DFT results

MACE-MPA-0 (machine-learned potential) predicts that half-Heusler HfPtGe (space group F-43m) (-1% biaxial strain in the (110) plane) has an energy difference ΔE with respect to the unstrained lattice of 3.176 meV per atom and a mean in-plane normal stress in the tension-positive convention of -2.659 GPa.